[isotropic Eliashberg theory in r²SCAN] Nb4SiC3 [P63/mmc]: superconducting temperature by isotropic Eliashberg theory = 10.7 K
[r²SCAN] Mg3OsO6 [R-3, #148], (21-34) surface plane: surface energy = 1.18 J/m²
[r²SCAN, of the electrons alone, at long wavelengths] MgSnO3 (magnesium metastannate) [R3c, #161]: birefringence = 0.007, refractive index = 1.935
[Boltzmann equation in r²SCAN+U] CaCu6O8 [Fm-3m, #225], temperature: 300: mean width of the phonons, as a share of their frequency, in r2SCAN+U at 300 K = 0.9 %, share of the lattice thermal conductivity that is tunnelling between modes at 300 K by the Boltzmann equation in r2SCAN+U = 1.86 %
[r²SCAN+rVV10] Mg4TeSe3 [R3m, #160]: density = 3.45 g/cm³, energy above competing phases = 37 meV/atom, cohesive energy = 3.56 eV/atom
[r²SCAN] NbAl2 [Pnma], (013) surface: surface energy = 1.69 J/m²
[AMSET without the carriers' screening of phonons (r²SCAN's bands fitted to HSE06's, with spin-orbit coupling)] In3AlSb4 [I-42m, #121]: Seebeck coefficient with 10¹⁹ electrons per cm³ at 900 K by AMSET = -165 μV/K, rate at which polar phonons scatter electrons in the pure crystal at 900 K = 16.4 per ps
[AMSET without the carriers' screening of phonons (r²SCAN's bands fitted to HSE06's, with spin-orbit coupling)] Y2TeS2 [Immm, #71]: share of polar phonons in the pure crystal's scattering of electrons at 900 K = 95 %, ratio of the best axis's peak power factor with electrons at 900 K by AMSET to the worst axis's at that doping = 1.6, peak power factor with electrons at 900 K by AMSET along the best axis = 15.4 μW/(cm K²), conductivity with 10¹⁹ electrons per cm³ at 900 K by AMSET = 10 S/cm, mobility with 10¹⁹ electrons per cm³ at 900 K by AMSET = 6 cm²/(V s)